DFT results

Crystal, Space group, Case, Method, Remark, Result
β-Si3N4(0001) termination carrying 6.0 NH2 + 6.0 NH per nm², -, "N atom (in BClH3N2; bonded to 2 H and N; donating an H bond to N) of the adsorbed product of the step N-BCl2* + N2H4 → N-BCl(NHNH2)* + HCl (earlier: BCl3 binds at N-H and loses Cl as HCl), 0.67 nm⁻² coverage", r2SCAN on r2SCAN+rVV10 geometries, the product may have lower forms, "Bader charge of N (ground state) -0.79 e; Bader charge of N (with the core hole, counting its charge) -0.94 e; adsorbate's gain of Bader electrons with the core hole (which overstates the charge transfer) 0.16"
inverse spinel zinc orthostannate, P4_122, Mg substituting for Sn, HSE06, a charge may not be stable; the carriers may be the host's own; the host's gap may be too narrow, transition level above valence band (+2/+1) 0.14 eV; transition level below conduction band (+2/+1) 3.17 eV